DFT results

B-doped anatase TiO$_2$ with 1 B on the Ti sublattice and 1 H at interstitial sites per 8 f.u., minimum-energy configuration among those examined, symmetry P1, at zero applied stress, ideal anatase axes ordered a ≤ b
functional: r2SCAN+rVV10
remark: this method missed its lab check; the cell is polar, so this may be a frozen ferroelectric's response
a-axis soft-mode frequency: 142 cm^-1
soft-mode wavenumber along b: 129 cm^-1
wavenumber of the soft transverse optical phonon polarised along c: 363 cm^-1
soft-mode dielectric strength normalised to the sum over all polar phonons (E ∥ a): 0.16
fraction of the b-axis ionic permittivity due to the soft mode: 0.19
soft-mode fraction of the ionic dielectric constant along c: 0.11